First-principles data

compound; space group; method; result
NbW8Cr; P4/mmm; r2SCAN meta-GGA; formation energy per atom 0.04 eV per atom
MnCuP; P4_2/mmc; r2SCAN+rVV10; formation energy per atom -0.37 eV per atom
Mg2ZrI6; P-3m1; r2SCAN+rVV10; average volume per atom 33.9 Å3/atom
Ba2NiIrO6; Fm-3m; r2SCAN meta-GGA; magnetic moment 0.50 μ_B/atom